amorphous HfO₂ on an amorphous In₂O₃ substrate, Hf atom (bonded to 6 O at 2.00 to 2.20 Å; 3.0 Å from the defect's centre; 0.5 Å into the amorphous HfO2 from the interface) at an O vacancy with added N (charge +5; 0.4 Å into the amorphous In2O3 from the interface) in a stack by r2SCAN ΔSCF on HSE06 geometries (remark: atoms' shifts narrowly missed their lab check; one small model of the interface; includes a wider rearrangement of the stack; an unsure alignment; atoms move off their sites; the passivant doesn't stay bonded at the defect; a lower structure may be missing; the frozen core made Hf's shifts 21% too large in test molecules) → core-level Hf 4f binding-energy shift (relative to the mean line inside the amorphous HfO2 without the defect) 0.08 eV
reaction Ni(CH2CHCH2)(Cp)* → Ni(cyclo[CCHCHCHCH])(CH2CHCH2)* + H* on Ni/Si-terminated NiSi(111) precovered with 3.5 CH3 per nm², A = 1.16 nm² by rev-vdW-DF2 (remark: this method missed its lab check on clean surfaces' barriers; the layer rearranges into a higher form than its reference, and a lower one may exist; the barrier may be far too high, as the path may not begin at the reactant's lowest pose) → activation barrier from the adsorbed reactant 1.17 eV
ordered Hf₀.₅Zr₀.₅O₂ (space group Pc), Pt_Hf defect, polar orthorhombic phase, Hf and Zr in alternate (001) planes, charge -1, spin 1/2, about C1 symmetry, nucleus: Zr with 7 O at 2.03 to 2.28 Å, 3.22 Å from the atom with the most spin by r2SCAN on HSE06 geometries (remark: not checked against measurements) → quadrupole coupling eQVzz/h of ⁹¹Zr -32.7 MHz
bare 2×2 adatom–rest-atom reconstructed (111) face of Si, surface Si atom (bonded to 2 Si, and to In of the adsorbate; 0.8 Å above the adsorbate-free surface's top heavy atom) beside reacted InMe3 (split into CH3In (on Si) and 2 × CH3 (on Si)), surface coverage 0.65 nm⁻² by r2SCAN on r2SCAN+rVV10 geometries (remark: the real surface's full reconstruction is left out; other products may be lower) → Bader charge of Si (ground state) 0.01 e, Bader charge of Si (with the core hole, counting its charge) -0.62 e
α-cristobalite SiO₂(101) surface with 4.9 single silanol groups per nm², band of the O-H stretch of weakly hydrogen-bonded OH bonded to Si (the lower in wavenumber of 2 such; one mode per cell) at the reacting site before the step O-H* + InMe3 → O-InMe2* + CH4, simulation cell of 1.6 nm² by r2SCAN+rVV10 (remark: not checked against measurements) → infrared intensity (per cell, field normal to the surface) 18 km/mol
In-Zn-O in the amorphous phase (In:Zn at. ratio 1:1), In atom (bonded to 5 O; 2.96 Å from the defect) at an O vacancy holding one H (charge +1; as H on metal; the missing O was bonded to 1 In and 3 Zn; nearest metals Zn at 2.0 Å, In at 2.2 Å, Zn at 2.3 Å, In at 3.0 Å and Zn at 3.1 Å) by r²SCAN (remark: not checked against measurements; a learned potential made the glass; includes a lasting rearrangement of the glass; without the cell's charged background, about 0.2 eV higher per unit of positive charge; with the core hole its sign may differ) → initial-state In 1s binding-energy shift (relative to its element's mean in the defect-free film) -0.01 eV, initial-state In 1s binding-energy shift (relative to the same atom without the defect) 0.11 eV
amorphous In-Ga-Zn oxide (In:Ga:Zn = 2:3:1), O atom (bonded to 1 In and 2 Ga at 1.87 to 2.29 Å), defect-free, quenched sample 5 by HSE06 on r2SCAN geometries (remark: such values missed their lab check; a learned potential made the glass) → quadrupole coupling C_Q of ¹⁷O 5.89 MHz
gas-phase dissociative ionization e⁻ + AlCl2(SMe) → AlCl2 + SMe⁺ (rearranged) + 2 e⁻ by r2SCAN-D4//ωB97X-D3(BJ) (remark: not checked against measurements) → thermochemical threshold energy at 0 K 11.60 eV
an adatom of B on free-standing monolayer 2H-MoSe2 by HSE06 (remark: the same atoms are lower as another defect; such sites, shapes and spins missed their lab check) → net spin moment (charge -1) 2 μB, distance from the B atom to its nearest neighbour, Se (charge -1) 1.98 Å, height of the B atom above the sheet's outer atomic plane (charge -1) 0.05 Å, Bader charge of the B atom (charge -1) 0.65 e
amorphous In-Ga-Zn oxide (In:Ga:Zn = 1:4:1), O atom (bonded to 2 Ga; 2.99 Å from the defect) at an O vacancy (charge +2; the missing O was bonded to 2 Ga and 1 Zn; nearest metals Ga at 2.1 Å, Ga at 2.4 Å, Ga at 2.8 Å, Ga at 3.0 Å and Zn at 3.2 Å) by LAK on r2SCAN geometries (remark: such values missed their lab check; a learned potential made the glass; the sign means little, as η is near 1) → quadrupole coupling C_Q of ¹⁷O 4.47 MHz
polar orthorhombic (Pca21) ZrO2 with Ge on 6.25% of the cation sites and Ce on 6.25% of the cation sites, stress-free, one quasi-random Zr28Ge2Ce2O64 cell, single domain, axis 1 the long one and 3 along the polarization as counted from fluorite by r2SCAN+rVV10 (remark: not checked against measurements) → elastic constant C44 64 GPa, elastic constant C55 44 GPa, elastic constant C66 85 GPa
a shorted capacitor of polar (Pca21) Hf0.5Zr0.5O2 (001) between Si-ended CoSi2(001) electrodes, 8 cation planes thick, ordered alloy, fluorite-type CoSi2 strained to fit the film, abrupt single-domain model, polarization counted from cubic fluorite, with 1/2 O removed and 1/2 N added for each outermost cation at its top interface, at the bottom electrode by PBEsol with a finer k-mesh on r2SCAN+rVV10 geometries (remark: the same calculation in r2SCAN+rVV10 missed its lab check; the electrode is strained by up to 5.1%; includes any change in the interface's bonding) → change in the electron barrier on polarization switching (pointing away from the electrode minus toward it) 0.04 eV